Calculated properties

r²SCAN+rVV10 predicts that a shorted capacitor of wurtzite Al0.67Sc0.33N (0001) between Hf(0001) electrodes (8 cation planes thick, ordered alloy with zigzag chains of the rarer cation, hcp Hf strained to fit the film, single domain) (remark: the same calculation in HSE06 missed its lab check; an interface reacted; a band edge is near the Fermi level in r2SCAN+rVV10, so carriers may spill into the film) has a conduction-band offset from the electrode Fermi level (P away from the interface) of 0.11 eV, an electron Schottky barrier height with polarization pointing toward the interface of 0.86 eV, a hole Schottky barrier height with polarization pointing away from the interface of 3.08 eV and a hole Schottky barrier height with polarization pointing toward the interface of 2.34 eV.